HSE06 hybrid DFT gives Cl on O's site next to Sc on Zr's site in monoclinic ZrO2 in P21/c (charge -1, spin 1/2, on the O site with 3 Zr at a mean 2.09 Å, about C1 symmetry, nucleus: Zr with 6 O at 2.11 to 2.28 Å and 1 Cl at 2.44 Å, with the most spin) (remark: hardly checked against measurements for such a metal; much of the isotropic part may be the PAW potential's error; the isotropic part is numerically unsure by about 3 MHz; the orbital term is left out, and may be large; the isotropic part lacks core polarization) a ⁹¹Zr Fermi contact term A_iso of 59.7 MHz.